crystal  symmetry  case  method  remark  result
BaPt4B4  I4/m  Al replacing B (AlB), 1/12 substitution  HSE06 hybrid DFT  -  substitutional energy -0.61 eV
TaNiSi  P-62m  (10-10) surface, 21.2 Å film  HISS  -  N(E) within ~0.2 eV of E_F 0.372 states/eV per atom
NbIrIn  P-62m  (10-10) surface, t_film = 13.3 Å  DFT (PBEsol)  -  E_vac − E_F 4.51 eV
ZrNbMn2  Fm-3m  (110) surface, t_film = 4.4 Å  DFT (PBEsol)  -  specific surface energy 2.16 J m⁻²
Al2Ga3N3As2  C2  -  DFT (PBEsol)  -  electron band mass 0.12 m_0
CsGeBiBr6  P312  (11-20) surface, t_film = 10.9 Å  HSE12s  doubtful: it includes the strain energy of another functional's geometry  specific surface energy 0.10 J m⁻²
Sc4SeS3  Cmmm  Br substituting for S (site 1 of 2), 1 in 12  r2SCAN meta-GGA  -  unit-cell edge length a 7.472 Å; cell length b 10.60 Å; lattice constant c 3.759 Å; ⟨d⟩ from the doped site to its 6 NNs 2.725 Å; relative change in volume per atom 1.259 %
SrScCuSeTe2  Cmcm  -  r2SCAN+D3(BJ)-ATM+SOC  -  formation energy per atom -1.44 eV per atom
RbGeF2Cl  P21/m  (010) surface, 9.0 Å film  HSE06 hybrid DFT  -  CBM depth below vacuum 1.79 eV
ZrTa2C3  C2/c  (010) surface, 4.8 Å film  HSE06 hybrid DFT  doubtful: it includes the strain energy of another functional's geometry  specific surface energy 3.52 J m⁻²
hexagonal Ga2S3  P61  Sb substituting for S (site 1 of 3), 1 in 18  PBEsol+D3  doubtful  total spin moment per cell 0.179 Bohr magnetons; maximum spin magnetic moment on a single atom 0.037 Bohr magnetons
PdF5  C2/c  neutral F-site vacancy (VF) (site 2 of 3), 36 atoms per supercell  HSE06+D3(BJ)  -  N(E) within ~0.4 eV of E_F 0.431 states/eV per atom
NbWCrN3  Cm  -  r2SCAN meta-GGA  -  N(E) within ~0.4 eV of E_F 0.212 states/eV per atom; maximum spin magnetic moment on a single atom 3.061 Bohr magnetons
Sc3InO  R-3m  N replacing O (NO), 1/7 substitution  HSE06 hybrid DFT  doubtful: it includes the strain energy of another functional's geometry  substitutional energy 1.36 eV
Nb3N2  R-3c  neutral Nb-site vacancy (VNb), 40-atom simulation cell, Nb-rich chemical potentials  DFT (PBEsol)  -  E_f 2.38 eV
Ru2BiO6  P-31m  (11-20) surface, t_film = 5.2 Å  HSE06 hybrid DFT  -  calculated bandgap energy 0.00 eV